Computed values

gaseous Mo(O)HCl, name: chlorohydridooxomolybdenum; binary-encounter-Bethe (BEB) theory on G0W0 levels//ωB97X-D3(BJ) (remark: not checked against measurements); total electron impact ionisation cross-section at 10 eV: 0.0108 Å²; total electron impact ionisation cross-section at 12 eV: 0.263 Å²; total electron impact ionisation cross-section at 15 eV: 1.51 Å²; total electron impact ionisation cross-section at 20 eV: 3.97 Å²; total electron impact ionisation cross-section at 30 eV: 7.08 Å²; total electron impact ionisation cross-section at 50 eV: 9.53 Å²
gaseous SiF2(NMe2), name: (dimethylamido)difluorosilicon; binary-encounter-Bethe (BEB) theory on G0W0 levels//ωB97X-D3(BJ) (remark: not checked against measurements); total electron impact ionisation cross-section at 10 eV: 0.150 Å²; total electron impact ionisation cross-section at 12 eV: 0.537 Å²; total electron impact ionisation cross-section at 15 eV: 1.26 Å²; total electron impact ionisation cross-section at 20 eV: 3.65 Å²; total electron impact ionisation cross-section at 30 eV: 7.78 Å²; total electron impact ionisation cross-section at 50 eV: 11.6 Å²
gaseous GeMe3Et, name: ethyltrimethylgermane; binary-encounter-Bethe (BEB) theory on G0W0 levels//ωB97X-D3(BJ) (remark: not checked against measurements); total electron impact ionisation cross-section at 10 eV: 0.00711 Å²; total electron impact ionisation cross-section at 12 eV: 0.704 Å²; total electron impact ionisation cross-section at 15 eV: 2.67 Å²; total electron impact ionisation cross-section at 20 eV: 7.46 Å²; total electron impact ionisation cross-section at 30 eV: 14.1 Å²; total electron impact ionisation cross-section at 50 eV: 19.0 Å²
gaseous HfCl3(NMe2), name: trichloro(dimethylamido)hafnium; binary-encounter-Bethe (BEB) theory on G0W0 levels//ωB97X-D3(BJ) (remark: not checked against measurements); total electron impact ionisation cross-section at 10 eV: 0.0649 Å²; total electron impact ionisation cross-section at 12 eV: 0.399 Å²; total electron impact ionisation cross-section at 15 eV: 3.13 Å²; total electron impact ionisation cross-section at 20 eV: 8.51 Å²; total electron impact ionisation cross-section at 30 eV: 15.8 Å²; total electron impact ionisation cross-section at 50 eV: 21.4 Å²
gaseous AlCl(NMe2), name: chloro(dimethylamido)aluminium; binary-encounter-Bethe (BEB) theory on G0W0 levels//ωB97X-D3(BJ) (remark: not checked against measurements); total electron impact ionisation cross-section at 10 eV: 0.393 Å²; total electron impact ionisation cross-section at 12 eV: 1.01 Å²; total electron impact ionisation cross-section at 15 eV: 2.83 Å²; total electron impact ionisation cross-section at 20 eV: 6.38 Å²; total electron impact ionisation cross-section at 30 eV: 11.1 Å²; total electron impact ionisation cross-section at 50 eV: 14.7 Å²
gaseous RuOBr2, name: dibromooxoruthenium; binary-encounter-Bethe (BEB) theory on Hartree-Fock orbitals with an ωB97M-V threshold (remark: not checked against measurements; Hartree-Fock's electronic state differs from DFT's, so it's rougher; a ground state's spin is unsure); total electron impact ionisation cross-section at 10 eV: 0.0237 Å²; total electron impact ionisation cross-section at 12 eV: 0.362 Å²
gaseous GeH3(NHtBu), name: (tert-butylamino)germane; binary-encounter-Bethe (BEB) theory on G0W0 levels//ωB97X-D3(BJ) (remark: not checked against measurements); total electron impact ionisation cross-section at 10 eV: 0.168 Å²; total electron impact ionisation cross-section at 12 eV: 0.519 Å²; total electron impact ionisation cross-section at 15 eV: 2.55 Å²; total electron impact ionisation cross-section at 20 eV: 6.97 Å²; total electron impact ionisation cross-section at 30 eV: 13.3 Å²; total electron impact ionisation cross-section at 50 eV: 18.1 Å²
gaseous As(SiH3)3, name: tris(silyl)arsine; binary-encounter-Bethe (BEB) theory on G0W0 levels//ωB97X-D3(BJ) (remark: not checked against measurements); total electron impact ionisation cross-section at 10 eV: 0.121 Å²; total electron impact ionisation cross-section at 12 eV: 1.16 Å²; total electron impact ionisation cross-section at 15 eV: 4.12 Å²; total electron impact ionisation cross-section at 20 eV: 9.06 Å²; total electron impact ionisation cross-section at 30 eV: 15.2 Å²; total electron impact ionisation cross-section at 50 eV: 18.5 Å²
gaseous BMe3(PMe3), name: trimethyl(trimethylphosphine)boron; binary-encounter-Bethe (BEB) theory on G0W0 levels//ωB97X-D3(BJ) (remark: not checked against measurements); total electron impact ionisation cross-section at 10 eV: 0.213 Å²; total electron impact ionisation cross-section at 12 eV: 1.15 Å²; total electron impact ionisation cross-section at 15 eV: 3.91 Å²; total electron impact ionisation cross-section at 20 eV: 10.1 Å²; total electron impact ionisation cross-section at 30 eV: 18.8 Å²; total electron impact ionisation cross-section at 50 eV: 25.2 Å²
gaseous Hf(NMe2)3(OH), name: tris(dimethylamido)(hydroxo)hafnium; binary-encounter-Bethe (BEB) theory on G0W0 levels//ωB97X-D3(BJ) (remark: not checked against measurements); total electron impact ionisation cross-section at 10 eV: 1.05 Å²; total electron impact ionisation cross-section at 12 eV: 2.48 Å²; total electron impact ionisation cross-section at 15 eV: 5.78 Å²; total electron impact ionisation cross-section at 20 eV: 13.2 Å²; total electron impact ionisation cross-section at 30 eV: 23.5 Å²; total electron impact ionisation cross-section at 50 eV: 31.9 Å²
gaseous WHF4, name: tetrafluorohydridotungsten; binary-encounter-Bethe (BEB) theory on G0W0 levels//ωB97X-D3(BJ) (remark: not checked against measurements); total electron impact ionisation cross-section at 10 eV: 0.0271 Å²; total electron impact ionisation cross-section at 12 eV: 0.120 Å²; total electron impact ionisation cross-section at 15 eV: 0.303 Å²; total electron impact ionisation cross-section at 20 eV: 1.74 Å²; total electron impact ionisation cross-section at 30 eV: 4.64 Å²; total electron impact ionisation cross-section at 50 eV: 7.59 Å²
gaseous TiCl2(NEt2), name: dichloro(diethylamido)titanium; binary-encounter-Bethe (BEB) theory on G0W0 levels//ωB97X-D3(BJ) (remark: not checked against measurements); total electron impact ionisation cross-section at 10 eV: 0.170 Å²; total electron impact ionisation cross-section at 12 eV: 0.732 Å²; total electron impact ionisation cross-section at 15 eV: 3.54 Å²; total electron impact ionisation cross-section at 20 eV: 9.17 Å²; total electron impact ionisation cross-section at 30 eV: 17.0 Å²; total electron impact ionisation cross-section at 50 eV: 23.2 Å²